{"compound": "CaSc2TiO6", "space_group": "R3", "method": "DFT-r2SCAN", "position of the strongest Raman peak [cm^-1]": 255, "area percentage of the strongest Raman peak": 16, "absolute Raman efficiency of the dominant peak [×10⁻⁹ per cm per sr]": 140, "combined scattering efficiency of all Raman-active modes [×10⁻⁹ per cm per sr]": 870, "average electronic dielectric constant": 4.49}
{"compound": "weberite strontium pyroantimonate", "method": "DFT-r2SCAN", "position of the strongest Raman peak [cm^-1]": 649, "area percentage of the strongest Raman peak": 52, "absolute Raman efficiency of the dominant peak [×10⁻⁹ per cm per sr]": 210, "combined scattering efficiency of all Raman-active modes [×10⁻⁹ per cm per sr]": 390, "average electronic dielectric constant": 3.70}
{"compound": "low-temperature argyrodite Li6AsS5I", "method": "DFT-r2SCAN", "position of the strongest Raman peak [cm^-1]": 385, "area percentage of the strongest Raman peak": 50, "absolute Raman efficiency of the dominant peak [×10⁻⁹ per cm per sr]": 1300, "combined scattering efficiency of all Raman-active modes [×10⁻⁹ per cm per sr]": 2600, "average electronic dielectric constant": 3.98}
{"compound": "sodium aluminum dioxide", "space_group": "Pna21, orthorhombic", "method": "DFT-r2SCAN", "position of the strongest Raman peak [cm^-1]": 435, "area percentage of the strongest Raman peak": 38, "absolute Raman efficiency of the dominant peak [×10⁻⁹ per cm per sr]": 14, "combined scattering efficiency of all Raman-active modes [×10⁻⁹ per cm per sr]": 36, "average electronic dielectric constant": 2.49}
{"compound": "ZnGa2S4", "space_group": "P-42m", "method": "DFT-r2SCAN", "position of the strongest Raman peak [cm^-1]": 264, "area percentage of the strongest Raman peak": 58, "absolute Raman efficiency of the dominant peak [×10⁻⁹ per cm per sr]": 1100, "combined scattering efficiency of all Raman-active modes [×10⁻⁹ per cm per sr]": 1800, "average electronic dielectric constant": 5.55}
{"compound": "InSe3", "space_group": "P1", "method": "r²SCAN+rVV10 and r²SCAN", "position of the strongest Raman peak [cm^-1]": 228, "area percentage of the strongest Raman peak": 15, "absolute Raman efficiency of the dominant peak [×10⁻⁹ per cm per sr]": 12000, "combined scattering efficiency of all Raman-active modes [×10⁻⁹ per cm per sr]": 84000, "average electronic dielectric constant": 8.09}
{"compound": "In6 O12 Te1", "space_group": "R-3, rhombohedral", "method": "DFT-r2SCAN", "position of the strongest Raman peak [cm^-1]": 725, "area percentage of the strongest Raman peak": 48, "absolute Raman efficiency of the dominant peak [×10⁻⁹ per cm per sr]": 240, "combined scattering efficiency of all Raman-active modes [×10⁻⁹ per cm per sr]": 510, "average electronic dielectric constant": 4.32}
{"compound": "As1 P1 Sn1 Zn1", "space_group": "I212121, orthorhombic", "method": "DFT-r2SCAN", "position of the strongest Raman peak [cm^-1]": 210, "area percentage of the strongest Raman peak": 35, "absolute Raman efficiency of the dominant peak [×10⁻⁹ per cm per sr]": 9500, "combined scattering efficiency of all Raman-active modes [×10⁻⁹ per cm per sr]": 27000, "average electronic dielectric constant": 11.94}
{"compound": "defect chalcopyrite HgAl2S4", "method": "DFT-r2SCAN", "position of the strongest Raman peak [cm^-1]": 213, "area percentage of the strongest Raman peak": 46, "absolute Raman efficiency of the dominant peak [×10⁻⁹ per cm per sr]": 1200, "combined scattering efficiency of all Raman-active modes [×10⁻⁹ per cm per sr]": 2500, "average electronic dielectric constant": 5.26}
{"compound": "Sr2Cu2ZnO2Se2", "space_group": "I4/mmm", "method": "DFT-r2SCAN", "position of the strongest Raman peak [cm^-1]": 99, "area percentage of the strongest Raman peak": 50, "absolute Raman efficiency of the dominant peak [×10⁻⁹ per cm per sr]": 670, "combined scattering efficiency of all Raman-active modes [×10⁻⁹ per cm per sr]": 1300, "average electronic dielectric constant": 6.51}
{"compound": "stannite-type CuZn2GaSe4", "method": "DFT-r2SCAN", "position of the strongest Raman peak [cm^-1]": 180, "area percentage of the strongest Raman peak": 53, "absolute Raman efficiency of the dominant peak [×10⁻⁹ per cm per sr]": 3800, "combined scattering efficiency of all Raman-active modes [×10⁻⁹ per cm per sr]": 7200, "average electronic dielectric constant": 7.67}
{"compound": "zirconium(IV) molybdate", "space_group": "C2/m, monoclinic", "method": "r²SCAN+rVV10 and r²SCAN", "position of the strongest Raman peak [cm^-1]": 757, "area percentage of the strongest Raman peak": 21, "absolute Raman efficiency of the dominant peak [×10⁻⁹ per cm per sr]": 430, "combined scattering efficiency of all Raman-active modes [×10⁻⁹ per cm per sr]": 2100, "average electronic dielectric constant": 4.22}